First-principles data

wurtzite AlN (P63mc, no. 186), Cd_Al defect, charge 0, spin 1/2, about C3v symmetry, nucleus: N with 4 Al at 1.91 to 1.92 Å, 5.22 Å from the atom with the most spin | DD-PBE0 on HSE06 geometries | a_iso(¹⁴N) 2.29 MHz | ¹⁴N anisotropic hyperfine constant b (A∥ = a + 2b) 0.71 MHz | ¹⁴N quadrupole coupling constant e²qQ/h 0.17 MHz | Voronoi atomic spin population ρ 0.013 electrons
zincblende BN, V_N–Si_B pair, charge 0, spin 1, about C3v symmetry, nucleus: N with 4 B at 1.56 to 1.58 Å, 3.39 Å from the atom with the most spin, mean of 3 alike | r2SCAN on HSE06 geometries (remark: in a test radical the isotropic part was over 25% off the all-electron value) | a_iso(¹⁴N) -0.68 MHz | ¹⁴N anisotropic hyperfine constant b (A∥ = a + 2b) 0.39 MHz
alpha-GaN, Mo_Ga defect, charge +1, spin 1, about C3v symmetry, nucleus: N with 1 Mo at 1.97 Å and 3 Ga at 1.98 to 1.99 Å, 1.97 Å from the atom with the most spin, mean of 3 alike | PBEsol on HSE06 geometries | a_iso(¹⁴N) -2.28 MHz | ¹⁴N anisotropic hyperfine constant b (A∥ = a + 2b) -0.71 MHz | ¹⁴N quadrupole coupling constant e²qQ/h -0.55 MHz | Voronoi atomic spin population ρ 0.066 electrons
sinoite (Si2N2O), P_Si–C_N pair, charge -1, spin 1/2, about C1 symmetry, nucleus: N with 2 Si at 1.72 to 1.73 Å and 1 P at 1.74 Å, 1.74 Å from the atom with the most spin | PBEsol on HSE06 geometries (remark: this charge is never the stable one) | a_iso(¹⁴N) 26.8 MHz | ¹⁴N anisotropic hyperfine constant b (A∥ = a + 2b) 1.53 MHz | ¹⁴N quadrupole coupling constant e²qQ/h -2.79 MHz | Voronoi atomic spin population ρ 0.043 electrons